DFT results

According to r2SCAN+U, KV(SO4)2 [No. 148] (300 K) has a median mean free path of heat carriers of 5.7 nm, a median phonon group velocity (heat-carrying modes) of 2.7 km/s and a thermal-conductivity-weighted median phonon lifetime of 2.3 ps.